DFT results

1. ordered Mg0.5Cd0.5Se(11-20) (space group R3m), 8.5 Å film: WC electron affinity χ 4.06 eV
2. HfNbO4(100) (space group Pmmn), 3.6 Å film: PBE mean nearest-neighbour (NN) spacing 1.982 Å, z_max − z_min of the slab's atomic positions 2.068 Å, shortest interatomic distance d_min 1.953 Å